Simulation summary

A C atom (bonded to 2 H and 2 C; one of 2 alike) of intact adsorbed BuOH on clean Co(0001) (coverage 1.19 per nm²) was studied in r²SCAN ΔSCF on r²SCAN+rVV10 geometries (remark: its lab check passed, but had no case like this; the hole is probably overscreened in this small cell), where its C 1s binding energy (referenced to the Fermi level, calibrated to one measured line) equals 284.95 eV.
A C atom (in C4H10NSi; bonded to 3 H and N; one of 2 alike) of reacted SiMe2(NMe2)2 (split into C4H10NSi (on Ti), 2 × H (on Ti) and C2H6N (on Ti)) on clean Ti(0001) (coverage 0.84 per nm²) was studied in RPBE ΔSCF on r²SCAN+rVV10 geometries (remark: its lab check passed, but had no case like this; other products may be lower; the hole is probably overscreened in this small cell; a charge-transfer final state, so the main line may lie higher), where its C 1s binding energy (referenced to the Fermi level, calibrated to one measured line) equals 286.06 eV.
Within PBEsol ΔSCF on r²SCAN+rVV10 geometries, a C atom (in a molecule with no bond to the surface; bonded to N and 2 C) of intact adsorbed aniline on amorphous Si3N4 with 4.3 NH2 and 4.3 NH per nm² (coverage 0.86 per nm²) (remark: its lab check passed, but had no case like this; one small patch, and a learned potential made the glass; the surface is metastable, as it has a lower form) is found to have a C 1s core-level binding energy (CLBE, from the surface's pre-adsorption vacuum level, aligned to one measured peak) of 289.91 eV.
Within r²SCAN ΔSCF on r²SCAN+rVV10 geometries, a C atom (in a molecule with no bond to the surface; bonded to 3 H and N; one of 8 alike) of intact adsorbed Zr(NMe2)4 on α-cristobalite SiO2(101) surface with 4.9 single silanol groups per nm² (coverage 0.61 per nm²) (remark: its lab check passed, but had no case like this; at best metastable, as a reacted form is lower) is found to have a C 1s core-level binding energy (CLBE, from the surface's pre-adsorption vacuum level, aligned to one measured peak) of 291.28 eV.
Within RPBE ΔSCF on r²SCAN+rVV10 geometries, a C atom (bonded to H, 2 C and Hf; one of 5 alike) of intact adsorbed HfCp(NMe2)3 on clean Cu(100) (coverage 0.99 per nm²) (remark: its lab check passed, but had no case like this; the hole is probably overscreened in this small cell; a charge-transfer final state, so the main line may lie higher) is found to have a C 1s binding energy (referenced to the Fermi level, calibrated to one measured line) of 285.40 eV.
Within r²SCAN ΔSCF on r²SCAN+rVV10 geometries, a C atom (bonded to 3 H and C; one of 3 alike) of intact adsorbed AlEt3 on fully NH-covered TiN(111), with NH on the N sites that continue the bulk lattice (coverage 1.08 per nm²) (remark: its lab check passed, but had no case like this; an idealized termination; the hole is probably overscreened in this small cell) is found to have a C 1s binding energy (referenced to the Fermi level, calibrated to one measured line) of 285.04 eV.
A C atom (bonded to H and 2 C) of intact adsorbed acetylacetone (enol) on bare zinc-blende ZnS(110) (coverage 0.82 per nm²) was studied in r²SCAN ΔSCF on r²SCAN+rVV10 geometries (remark: its lab check passed, but had no case like this; less sure, as electrons probably drifted into a level that the hole pulls down), where its C 1s core-level binding energy (CLBE, from the surface's pre-adsorption vacuum level, aligned to one measured peak) equals 290.59 eV.
Within r²SCAN ΔSCF on r²SCAN+rVV10 geometries, a C atom (in C12H9Co2O6; bonded to O and Co, and to 3 Ru of the surface; one of 2 alike) of reacted dicobalt hexacarbonyl tert-butylacetylene (split into C12H9Co2O6 (on O and Ru) and H (on Ru)) on Ru(0001), with a quarter layer of O in hcp hollows (2×2) (coverage 0.57 per nm²) (remark: its lab check passed, but had no case like this; other products may be lower) is found to have a C 1s binding energy (referenced to the Fermi level, calibrated to one measured line) of 285.31 eV.
Within r²SCAN ΔSCF on r²SCAN+rVV10 geometries, a C atom (bonded to 3 H and Al, and to Ni of the surface) of intact adsorbed AlMe2(OiPr) on clean NiSi(010) (Pnma setting, b the shortest axis) (coverage 0.44 per nm²) (remark: its lab check passed, but had no case like this; the thin slab distorts; the surface is metastable, as it has a lower form; at best metastable, as a reacted form is lower) is found to have a C 1s binding energy (referenced to the Fermi level, calibrated to one measured line) of 283.61 eV.
Within r²SCAN ΔSCF on r²SCAN+rVV10 geometries, a C atom (in C5H5Co; bonded to H, 2 C and Co; one of 5 alike) of the adsorbed product of the step Co(C5H5)(CO)* → Co(C5H5)* + CO* (earlier: CoCp(CO)2 dissociates at its bond to CO) on bare Pt(111) (coverage 0.94 per nm²) (remark: its lab check passed, but had no case like this; the program warned about the relaxation's electronic state; the product may have lower forms) is found to have a C 1s binding energy (referenced to the Fermi level, calibrated to one measured line) of 283.94 eV.
Within r²SCAN ΔSCF on r²SCAN+rVV10 geometries, a C atom (bonded to 3 H and C; one of 4 alike) of intact adsorbed Hf(NEtMe)4 on amorphous InGaZnO4 with 6.9 OH per nm² (coverage 0.43 per nm²) (remark: its lab check passed, but had no case like this; one small patch, and a learned potential made the glass; the surface is metastable, as it has a lower form; at best metastable, as a reacted form is lower) is found to have a C 1s core-level binding energy (CLBE, from the surface's pre-adsorption vacuum level, aligned to one measured peak) of 289.80 eV.
Within RPBE ΔSCF on r²SCAN+rVV10 geometries, a C atom (bonded to 3 H, and to Ir of the surface) of intact adsorbed CH3 on Ir(111), with a quarter layer of O in fcc hollows (2×2) (coverage 0.98 per nm²) is found to have a C 1s binding energy (referenced to the Fermi level, calibrated to one measured line) of 282.51 eV.
A C atom (bonded to 2 H and 2 C; one of 2 alike) of intact adsorbed Ru(EtCp)2 on HfO2(001) (monoclinic, fluorinated, bridging F: 7.6 nm⁻²) (coverage 0.95 per nm²) was studied in r²SCAN ΔSCF on r²SCAN+rVV10 geometries (remark: its lab check passed, but had no case like this; one of several forms of this termination; the surface is metastable, as it has a lower form), where its C 1s core-level binding energy (CLBE, from the surface's pre-adsorption vacuum level, aligned to one measured peak) equals 290.32 eV.
Within PBEsol ΔSCF on r²SCAN+rVV10 geometries, a C atom (bonded to 3 H and C; one of 6 alike) of intact adsorbed SiH2(NHtBu)2 on uncovered, distorted (100) face of TaN in its cubic phase (coverage 0.65 per nm²) (remark: its lab check passed, but had no case like this; the thin slab distorts; the surface is metastable, as it has a lower form; the slab is probably too thin, so it may be 0.4 eV off; the hole is probably overscreened in this small cell) is found to have a C 1s binding energy (referenced to the Fermi level, calibrated to one measured line) of 286.09 eV.
A C atom (in C4H10GaO3; bonded to 2 H, C and Ga; C-C 1.51 Å, C-Ga 1.98 Å) of the adsorbed product of the step O-GaEt2* + O3 → O-GaEt(CH2CH2-OOOH)* (earlier: GaEt3 binds at O-H and loses Et as C2H6) on hydroxylated β-Ga2O3(010), with 5.8 terminal OH and 5.8 bridging OH per nm² (coverage 0.73 per nm²) was studied in HSE06 ΔSCF on r²SCAN+rVV10 geometries (remark: its lab check passed, but had no case like this; the product may have lower forms), where its C 1s core-level binding energy (CLBE, from the surface's pre-adsorption vacuum level, aligned to one measured peak) equals 289.16 eV.
A C atom (bonded to 3 C and Ru) of intact adsorbed Ru(EtCp)2 on clean Rh(111) (coverage 1.01 per nm²) was studied in RPBE ΔSCF on r²SCAN+rVV10 geometries (remark: its lab check passed, but had no case like this; partly dissociated, with a bond stretched by over 18%; a charge-transfer final state, so the main line may lie higher), where its C 1s binding energy (referenced to the Fermi level, calibrated to one measured line) equals 284.67 eV.
A C atom (in a molecule with no bond to the surface; bonded to 2 C and F; one of 2 alike) of intact adsorbed hexafluorobutadiene on amorphous Al2O3 bearing 7.2 OH groups per square nanometer (coverage 0.90 per nm²) was studied in PBEsol ΔSCF on r²SCAN+rVV10 geometries (remark: its lab check passed, but had no case like this; one small patch, and a learned potential made the glass; the surface is metastable, as it has a lower form), where its C 1s core-level binding energy (CLBE, from the surface's pre-adsorption vacuum level, aligned to one measured peak) equals 292.63 eV.
A C atom (bonded to 3 F and C; one of 2 alike) of intact adsorbed hexafluoroacetylacetone (enol) on pristine GaN(10-10) (coverage 1.01 per nm²) was studied in r²SCAN ΔSCF on r²SCAN+rVV10 geometries (remark: its lab check passed, but had no case like this; at best metastable, as a reacted form is lower; less sure, as electrons probably drifted into a level that the hole pulls down), where its C 1s core-level binding energy (CLBE, from the surface's pre-adsorption vacuum level, aligned to one measured peak) equals 296.92 eV.
Within RPBE ΔSCF on r²SCAN+rVV10 geometries, a C atom (bonded to 2 C and Co, and to Mo of the surface) of intact adsorbed dicobalt hexacarbonyl tert-butylacetylene on clean Mo(110) (coverage 0.65 per nm²) (remark: its lab check passed, but had no case like this; partly dissociated, with a bond stretched by over 18%) is found to have a C 1s binding energy (referenced to the Fermi level, calibrated to one measured line) of 283.46 eV.
Within PBEsol ΔSCF on r²SCAN+rVV10 geometries, a C atom (in C5HF6O2; bonded to O and 2 C; one of 2 alike) of reacted hexafluoroacetylacetone (enol) (split into C5HF6O2 (on Sn) and H (on O)) on bare rutile SnO2(110) (coverage 0.78 per nm²) (remark: its lab check passed, but had no case like this; other products may be lower; less sure, as electrons probably drifted into a level that the hole pulls down) is found to have a C 1s core-level binding energy (CLBE, from the surface's pre-adsorption vacuum level, aligned to one measured peak) of 293.11 eV.
Within PBEsol ΔSCF on r²SCAN+rVV10 geometries, a C atom (bonded to 2 H, O and C) of intact adsorbed EtOH on amorphous Ta2O5 bearing 4.7 OH groups per square nanometer (coverage 0.79 per nm²) (remark: its lab check passed, but had no case like this; one small patch, and a learned potential made the glass; the surface is metastable, as it has a lower form) is found to have a C 1s core-level binding energy (CLBE, from the surface's pre-adsorption vacuum level, aligned to one measured peak) of 291.30 eV.
Within r²SCAN ΔSCF on r²SCAN+rVV10 geometries, a C atom (bonded to 3 H and Si; C-Si 1.86 Å) of intact adsorbed SiMe3(NMe2) on clean (111) facet of bixbyite-structured In2O3 (coverage 0.56 per nm²) (remark: its lab check passed, but had no case like this) is found to have a C 1s core-level binding energy (CLBE, from the surface's pre-adsorption vacuum level, aligned to one measured peak) of 289.17 eV.
A C atom (bonded to 3 H and C; one of 2 alike) of intact adsorbed ZnEt2 on bare monoclinic ZrO2(-111) (coverage 0.75 per nm²) was studied in r²SCAN ΔSCF on r²SCAN+rVV10 geometries (remark: its lab check passed, but had no case like this), where its C 1s core-level binding energy (CLBE, from the surface's pre-adsorption vacuum level, aligned to one measured peak) equals 289.69 eV.
Within HSE06 ΔSCF on r²SCAN+rVV10 geometries, a C atom (bonded to 2 H and 2 C) of intact adsorbed EtCOOH on bare (100)-oriented germanium surface with asymmetric dimers in a primitive (2×2) pattern (coverage 0.78 per nm²) (remark: less sure, as electrons probably drifted into a level that the hole pulls down) is found to have a C 1s core-level binding energy (CLBE, from the surface's pre-adsorption vacuum level, aligned to one measured peak) of 290.97 eV.